Calculated properties

Task: estimate the PBEsol result for a neutral native Se interstitial in SnGe4SSe4 [Cm] (30-atom supercell, referenced to the pure elements).
Answer: formation energy 1.67 eV

Task: estimate the BEEF-vdW result for a neutral Sn vacancy in SnRh5 [Cmmm] (Rh-rich limit, 36-atom supercell) (remark: doubtful: it includes the strain energy of another functional's geometry).
Answer: formation energy 1.79 eV

Q: What does HSE06 give for a neutral Al vacancy (next to 6 Al, 1 Ir and 6 Pd) in Al4Pd3Ir [R3] (32-atom supercell, referenced to the pure elements) (remark: doubtful: it includes the strain energy of another functional's geometry)?
A: The formation energy is 2.95 eV.

Q: What does LDA give for a neutral Nb antisite on the Ta site in WNbTa2S8 [P-6m2] (36-atom supercell, referenced to the pure elements) (remark: doubtful: it includes the strain energy of another functional's geometry)?
A: The formation energy is -0.07 eV.

Task: estimate the PBEsol+D3(BJ) result for neutral Li at an interstitial site in CuPt-ordered Ga2PAs (28-atom supercell, referenced to the pure elements).
Answer: formation energy 0.29 eV

Task: estimate the r2SCAN result for a neutral In antisite on the Sr site in Ga2In6Sr [P4/mmm] (36-atom supercell, referenced to the pure elements).
Answer: formation energy 2.35 eV

Task: estimate the PET-OMat-S (machine-learned potential) result for a neutral Rb vacancy (site 2 of 3) in Rb3BiF6 [R3] (30-atom cell, from the pure elements).
Answer: formation energy 4.34 eV

Q: What does PBEsol give for a neutral Ge antisite on the Si site (next to 5 Si and 5 W) in W3GeSi5 [Fmm2] (27-atom supercell, referenced to the pure elements)?
A: The formation energy is 0.71 eV.

Q: What does LDA give for a neutral In vacancy (site 4 of 5) in AlIn7As8 [Pmm2] (32-atom supercell, referenced to the pure elements) (remark: doubtful: it includes the strain energy of another functional's geometry)?
A: The formation energy is 3.58 eV.

Task: estimate the r²SCAN+SOC result for a neutral N vacancy (next to 4 Hf and 2 Nb) in HfNbN2 [Pbcm] (32-atom cell, from the pure elements) (remark: doubtful: it includes the strain energy of another functional's geometry).
Answer: formation energy 3.35 eV

Q: What does r2SCAN give for a neutral Pd vacancy in ZnAu5Pd2 [Pbam] (32-atom supercell, referenced to the pure elements)?
A: The formation energy is 1.14 eV.

Task: estimate the r2SCAN result for a neutral Mn antisite on the Au site (14-fold site) in Au3Mn2 [Fmmm] (Mn-rich limit, 30-atom supercell) (remark: doubtful: it includes the strain energy of another functional's geometry).
Answer: formation energy -0.17 eV